First-principles data

Hf3 In4 (space group P4/mbm), (110)-oriented surface, 14.3 Å film by N12 => mean density of states in a window of roughly ±0.2 eV centred on EF 0.820 states/eV per atom
Ge4 Ni2 Pt1 (space group R-3m) by LDA => mean density of states in a window of roughly ±0.2 eV centred on EF 0.343 states/eV per atom
Al2 Pd1 Zr2 (space group P4/mbm), (100)-oriented surface, 9.7 Å film by HSE12 => mean density of states in a window of roughly ±0.2 eV centred on EF 0.244 states/eV per atom
CaTaIr (space group P4/nmm), (100) surface, 11.1 Å film by BEEF-vdW => mean density of states in a window of roughly ±0.2 eV centred on EF 0.937 states/eV per atom